Simulation summary

- D03 trimanganese silicide, -0.5% biaxial strain parallel to (001): DFT-LDA calculated bandgap 0.0 eV; vs measured: unstrained Mn3Si (Fm-3m): band gap 0 eV (metallic, no gap)
- InGa4PAs4 (R3m), at 6 GPa: DFT (PBEsol) hole conductivity effective mass (directional harmonic mean) 0.149 m_e
- CaTl₂Se₂O₈ (R3̄m): HSE06 hybrid DFT (remark: doubtful: the cell is unstable against strain in DFT) elastic stiffness constant C11 38.75 GPa, elastic stiffness constant C12 38.58 GPa, elastic stiffness constant C13 8.17 GPa, elastic stiffness constant C33 16.85 GPa, elastic stiffness constant C44 4.18 GPa
- In₃GaAs₄ (Amm2), +3% biaxial strain parallel to (001): DFT (PBEsol) lattice parameter a 4.362 Å, unit-cell parameter b 10.77 Å, lattice parameter c 9.929 Å, D_calc 5.082 g/cc, mean nearest-neighbor separation 2.583 Å, minimum first-shell distance around As 2.524 Å
- Mn₂Ag₅Ga (Pbam): DFT (PBEsol) (remark: not the ground state; without LO-TO splitting) highest Γ-point phonon frequency 191 1/cm
- BaCaHf2O6 (Pmm2): SevenNet-l3i5 (machine-learned potential) Voigt–Reuss–Hill shear modulus 75.50 GPa, Hill Young's modulus EH 192.9 GPa, VRH Poisson's ratio 0.278, longitudinal wave velocity of the polycrystalline aggregate 5.820 km/s, transverse wave speed cT in a polycrystalline solid 3.229 km/s, Debye temperature derived from elastic moduli 439.6 K
- NbFe₄Co (F4̄3m): rev-vdW-DF2 density of states within about 0.2 eV of the Fermi energy 1.212 states/eV per atom, near-EF spin polarization -37.71 %, largest single-site spin moment (m_max) 1.565 μB
- CsLiOsO₄ (I4̄): DFT (PBEsol) atomic volume 21 Å³ per atom
- SrCu₂Se₄ (I4₁/a), +3.6% biaxial strain parallel to (001): r2SCAN meta-GGA strain energy Es 8.828 meV per atom, ⟨σ∥⟩ (tension positive) 1.557 GPa
- Ba₂Mo₂PO₅ (P4/mmm): DFT (PBEsol) atomic volume 14 Å³ per atom
- MgZn₄SSe₄ (I4̄m2), in the CdZn₄SSe₄ lattice: GAM hole conductivity effective mass (directional harmonic mean) 0.333 m_e
- Sc₃Zr₃VBi₂ (P6̄2m): AM05 density of states within about 0.2 eV of the Fermi energy 0.985 states/eV per atom
- BeCd3Se2Te2 (Pmm2): HSE06 hybrid DFT calculated direct band gap 1.605 eV
- KCu2AsO4 (I222): HSE06 hybrid DFT ΔHf -1.2 eV per atom
- VIr2Co (Pmmn): MS-PBEl density of states within about 0.2 eV of the Fermi energy 0.702 states/eV per atom
- Pb2AlNbO6 (Fm-3m): DFT (PBEsol) (remark: without LO-TO splitting) highest Γ-point phonon frequency 806 1/cm
- magnesium pyrovanadate (Mg₂V₂O₇) (C2/m): SevenNet-0 (machine-learned potential) Voigt–Reuss–Hill shear modulus 34.20 GPa, Hill Young's modulus EH 91.71 GPa, VRH Poisson's ratio 0.341, longitudinal wave velocity of the polycrystalline aggregate 6.713 km/s, transverse wave speed cT in a polycrystalline solid 3.300 km/s, Debye temperature derived from elastic moduli 473.9 K
- Sr₃Au₆Zn₃AlGa₂ (F222), -1.5% biaxial strain parallel to (010): r2SCAN meta-GGA atomic volume 21 Å³ per atom
- Ag3SeH (Pm-3m), on the lattice of Na3SeH: DFT-LDA calculated bandgap 0.0 eV
- dinitrogen oxide (N₂O) (Pnma), under 4 GPa pressure: rev-vdW-DF2 atomic volume 12 Å³ per atom
- LaMnSbO₆ (P312), under 9 GPa pressure: DFT (PBEsol) magnetic moment per atom 0.3 Bohr magnetons per atom
- ScZrN₂ (P4/mmm): DFT (PBEsol) ΔHf -2.1 eV per atom
- FeCoNi₂B₄ (Pm), uniaxial strain ∥ [100]: +3%: r2SCAN meta-GGA atomic volume 8 Å³ per atom
- Pb3WO6 (Fm-3m), at 3 GPa: DFT-LDA atomic volume 15 Å³ per atom